First-principles data

HSE06 hybrid DFT run on CoPt2Ni [No. 166], (11-20) slab, 4.0 Å thick finished: theoretical band gap = 0.00 eV
HISS run on chalcopyrite LiAlTe2, (110) slab, 11.2 Å thick finished: theoretical band gap = 3.14 eV
HSE06 hybrid DFT run on K2NaZnF6, (110)-oriented film, around 9 angstroms thick, outermost fluorine swapped out for bromine finished: theoretical band gap = 0.00 eV
HSE06 hybrid DFT run on chalcopyrite AgInS2 [I-42d] finished: theoretical band gap = 1.55 eV [experiment: band gap = 1.87 eV (chalcopyrite, 300 K)]
DFT-LDA run on Rb4KNaAs2 [No. 187] finished: theoretical band gap = 0.00 eV
DFT (PBEsol) run on CdZnO2 [No. 33], (100) slab, 8.8 Å thick finished: theoretical band gap = 0.54 eV
HSE06 hybrid DFT run on BaCdOS [No. 186], (11-20) slab, 10.4 Å thick finished: theoretical band gap = 3.15 eV
HISS run on Na4CdAs2 [No. 166], (11-20) slab, 12.8 Å thick finished: theoretical band gap = 1.09 eV